First-principles data

At the r2SCAN level, the InGa₂P₃ (110) surface [Cmc2₁, orthorhombic] (11.6 Å thick film) shows a mean distance to the closest neighbouring atom of 2.368 Å, a distance between the top and bottom atomic planes of the slab of 11.25 Å and a minimum interatomic distance of 2.288 Å.
At the PBEsol level, the W₄Re (0001) surface [R3̄m, rhombohedral] (9.1 Å thick film) shows a mean distance to the closest neighbouring atom of 2.567 Å, a distance between the top and bottom atomic planes of the slab of 7.657 Å and a minimum interatomic distance of 2.485 Å.
At the PBE level, the (11-20) surface of In2PSb [P3m1] (4.4 Å film) shows a mean distance to the closest neighbouring atom of 2.590 Å, a distance between the top and bottom atomic planes of the slab of 3.205 Å and a minimum interatomic distance of 2.514 Å.
At the PBEsol level, the epsilon-Ag₃Sn (100) surface [Pmmn, orthorhombic] (9.6 Å thick film) shows a mean distance to the closest neighbouring atom of 2.903 Å, a distance between the top and bottom atomic planes of the slab of 7.298 Å and a minimum interatomic distance of 2.884 Å.
According to PBEsol, the Au (001) surface [I4/mmm, tetragonal] (5.7 Å thick film) (remark: doubtful) has a mean distance to the closest neighbouring atom of 2.753 Å and a minimum interatomic distance of 2.753 Å.
According to PBE, the ordered NbAs₀.₅P₀.₅ (010) surface [Imm2, orthorhombic] (5.1 Å thick film) has a mean distance to the closest neighbouring atom of 2.518 Å, a distance between the top and bottom atomic planes of the slab of 3.415 Å and a minimum interatomic distance of 2.462 Å.
According to r2SCAN+D3(BJ), a 2D sheet of ordered GaSe₀.₅S₀.₅ [P3m1, trigonal] (3L) has a mean distance to the closest neighbouring atom of 2.393 Å, a vertical distance between the top and bottom atoms of 20.48 Å and a mean interlayer d-spacing of 7.907 Å.
At the PBE level, the TaVN (100) surface [P4/nmm, tetragonal] (4.6 Å thick film) shows a mean distance to the closest neighbouring atom of 2.026 Å, a distance between the top and bottom atomic planes of the slab of 3.142 Å and a minimum interatomic distance of 1.946 Å.
At the PBEsol level, the (001) surface of HfTa2Ge2Si4 [C222] (13.4 Å film) shows a mean distance to the closest neighbouring atom of 2.610 Å, a distance between the top and bottom atomic planes of the slab of 11.42 Å and a minimum interatomic distance of 2.570 Å.
At the PBEsol level, the NaAgClBr (112̄0) surface [R3m, rhombohedral] (4.1 Å thick film) shows a mean distance to the closest neighbouring atom of 2.619 Å, a distance between the top and bottom atomic planes of the slab of 2.983 Å and a minimum interatomic distance of 2.601 Å.
At the PBEsol level, the (11-20) surface of ZrNbCN [R3m] (4.8 Å film) shows a mean distance to the closest neighbouring atom of 2.151 Å, a distance between the top and bottom atomic planes of the slab of 3.241 Å and a minimum interatomic distance of 2.089 Å.
At the PBE level, the NaSbSSe (112̄0) surface [R3m, rhombohedral] (4.1 Å thick film) shows a mean distance to the closest neighbouring atom of 2.555 Å, a distance between the top and bottom atomic planes of the slab of 1.865 Å and a minimum interatomic distance of 2.442 Å.
According to r2SCAN, the (11-20) surface of PtAu [P-6m2] (8.3 Å film) has a mean distance to the closest neighbouring atom of 2.672 Å, a distance between the top and bottom atomic planes of the slab of 7.178 Å and a minimum interatomic distance of 2.584 Å.
At the PBEsol level, the PbSnS₂ (100) surface [C2/m, monoclinic] (8.2 Å thick film) shows a mean distance to the closest neighbouring atom of 2.646 Å, a distance between the top and bottom atomic planes of the slab of 6.461 Å and a minimum interatomic distance of 2.605 Å.
At the PBE level, a 2D sheet of ordered Sb₂Se₁.₅S₁.₅ shows a mean distance to the closest neighbouring atom of 2.580 Å, a vertical distance between the top and bottom atoms of 5.545 Å, a cell parameter a of 7.884 Å, a lattice parameter b of 10.99 Å, a nearest-neighbor distance averaged over S atoms of 2.530 Å and a nearest-neighbor distance averaged over Se atoms of 2.690 Å.
At the PBEsol level, the (110) surface of BaMnAu2 [P4/mmm] (7.3 Å film) shows a mean distance to the closest neighbouring atom of 2.839 Å, a distance between the top and bottom atomic planes of the slab of 6.009 Å and a minimum interatomic distance of 2.651 Å.